Within vdW-DF3-opt2, LuSbBr3 (space group P-3) is found to have a formation energy of -1.44 eV per atom.
cubic Pd3B2 (space group Ia-3, #206) was studied in DFT (r2SCAN), where its formation energy equals -0.08 eV per atom.
monoclinic Sc2BaTe4 (space group P2/m, #10) was studied in DFT (r2SCAN), where its formation energy equals -1.61 eV per atom.
monoclinic Rb2SeS4 (space group C2, #5) was studied in r²SCAN+rVV10, where its formation energy equals -0.66 eV per atom.
cubic GaCd2Cu3 (space group P4132, #213) was studied in DFT (r2SCAN), where its formation energy equals -0.08 eV per atom.
Within HSEsol, monoclinic Zr11Lu12PO41N (space group Cm, #8) is found to have a formation energy of -3.52 eV per atom.
Within DFT (r2SCAN), orthorhombic Zr2InTl3O10 (space group Pmn21, #31) is found to have a formation energy of -1.98 eV per atom.
Within DFT (r2SCAN), trigonal Ta8Sc3Tl2C4S14 (space group P-3, #147) is found to have a formation energy of -1.23 eV per atom.
orthorhombic Pt2SmGe (space group Pnma, #62) was studied in DFT-LDA, where its formation energy equals -1.02 eV per atom.
rhombohedral MnFeVSb2P6O24 (space group R3, #146) was studied in r²SCAN+U, where its formation energy equals -2.27 eV per atom.
rhombohedral Sn2In3Cu3Pt2Hf5 (space group R3m, #160) was studied in r²SCAN+rVV10, where its formation energy equals -0.56 eV per atom.
trigonal arsenic monoxide (AsO) (space group P3m1, #156) was studied in DFT (r2SCAN), where its formation energy equals -1.01 eV per atom.
Within r²SCAN+rVV10, CsRbSn2I6 (space group Pmn21) is found to have a formation energy of -1.03 eV per atom.
Within DFT (r2SCAN), cubic Ta3Hf13N16 (space group Pm-3m, #221) is found to have a formation energy of -1.71 eV per atom.
Within DFT (r2SCAN), rhombohedral barium aluminum niobate (Ba2AlNbO6) (space group R-3m, #166) is found to have a formation energy of -3.20 eV per atom.
Within r²SCAN+rVV10, monoclinic Sn2MgSe5 (space group P2/c, #13) is found to have a formation energy of -0.66 eV per atom.